formula & system & theory & remark & result \\
\hline
free-standing 2H-MoSe2 monolayer with Pd at the Mo site & - & HSE06 & a hybrid suits the metal reservoir poorly; a lower bound, as the guest's own compounds aren't counted; not checked against measurements & formation energy of the neutral defect under Mo-rich conditions, with μ_Pd referenced to fcc Pd 4.07 eV; formation energy of the neutral defect under Se-rich conditions, with μ_Pd referenced to fcc Pd 1.76 eV \\
a free-standing (110) film of 6 cation layers cut from tetragonal (P42/nmc) HfO2 & indexed on a 3.6 × 3.6 × 5.2 Å cell, with 1 × (3 O replaced by 2 N) on each face per 26 Å² cell & r2SCAN on r2SCAN+rVV10 geometries & not checked against measurements & relative energy of the parent bulk polymorph, referenced to bulk monoclinic P21/c 147.5 meV per cation \\
pristine Ru(0001) & reaction Ru(dmpd)2 → C14H21Ru* + H* (by C-H scission; Ru(dmpd)2 = bis(2,4-dimethylpentadienyl)ruthenium) at a full inhibitor layer of acetylacetone (enol) (bound by Hacac → C5H7O2* + ½ H2; 2.5 per nm²), at a gas pressure of 10 Pa, in a 1.57 nm² simulation cell & transition-state theory on rev-vdW-DF2//r2SCAN+rVV10 & not checked against measurements; an unconfirmed saddle; the inhibitors move aside, over an unknown barrier; with estimated vibrations & Arrhenius activation energy for reaction from the adsorbed state (250 °C) 0.97 eV; log10 k_fwd (k_fwd in s⁻¹, adsorbed reactant) at 250 °C 3.0; log10 of the back-reaction rate constant in s⁻¹ at 250 °C 9.2; log10 of the reactive sticking coefficient at 250 °C -10.0 \\
substitutional Mo on the Ta site in amorphous Ta50Si20N30 & site-averaged & RPBE on r2SCAN geometries & not checked against measurements; a learned potential made the glass; sites were chosen for an easy hop of the host's atom & dopant–vacancy pair binding energy, adjacent Ta vacancy, positive if attractive -0.15 eV \\